Calculated properties

1. gas-phase reaction Al(CH3)ClI → AlI + CH3Cl: r2SCAN+rVV10//PBE0-D3(BJ) (remark: the same calculation in ωB97M-V missed its lab check on main-group barriers) ΔH‡ at 298 K for one step 405.2 kJ mol⁻¹
2. gas-phase reaction TiCp(OiPr)3 → TiCpH(OiPr)2 + Me2CO: ωB97M(2)//PBE0-D3(BJ) (remark: not checked against measurements) enthalpy of activation, ΔH‡, at T = 298 K for one step 204.6 kJ mol⁻¹
3. gas-phase reaction HCHO → CO + H2: rev-vdW-DF2//PBE0-D3(BJ) (remark: the same calculation in ωB97M-V missed its lab check on main-group barriers) ΔH‡ at 298 K for one step 307.4 kJ mol⁻¹
4. the gas-phase reaction Zr(OiPr)4 + NH3 → Zr(NH2)(OiPr)3 + iPrOH: ωB97M(2)//PBE0-D3(BJ) (remark: not checked against measurements; the saddle lies below the separated products; the barrier from the reactants' complex may be much higher) apparent enthalpy barrier of the single step at 298 K, relative to infinitely separated reactants 40.9 kJ mol⁻¹
5. gas-phase reaction SiPh(OMe)3 + H2O → SiPh(OH)(OMe)2 + MeOH: CCSD(T)//PBE0-D3(BJ) (remark: not checked against measurements; the barrier from the reactants' complex may be much higher) apparent enthalpy barrier of the single step at 298 K, relative to infinitely separated reactants 97.2 kJ mol⁻¹
6. gas-phase reaction SiCl3(NHtBu) → SiCl3(NH2) + Me2C=CH2: ωB97M-V//PBE0-D3(BJ) (remark: not checked against measurements) enthalpy of activation, ΔH‡, at T = 298 K for one step 271.5 kJ mol⁻¹, ΔG^‡ for one step at 298 K, 1 bar 267 kJ mol⁻¹, ΔG^‡ for one step at 500 K, 1 bar 265 kJ mol⁻¹, ΔG^‡ for one step at 700 K, 1 bar 263 kJ mol⁻¹
7. gas-phase reaction SnH3(OEt) → SnH2 + EtOH: CCSD(T)//PBE0-D3(BJ) (remark: not checked against measurements) enthalpy of activation, ΔH‡, at T = 298 K for one step 191.3 kJ mol⁻¹
8. gas-phase reaction PtMe2(cod) + H2O → PtMe(OH)(cod) + CH4, cod: 1,5-cyclooctadiene: PBE0-D3(BJ) (remark: not checked against measurements; the barrier from the reactants' complex may be much higher) apparent enthalpy barrier of the single step at 298 K, relative to infinitely separated reactants 121.9 kJ mol⁻¹, S(TS) − ΣS(separated reactants) at 298 K and 1 bar, one step -156 J/(mol K)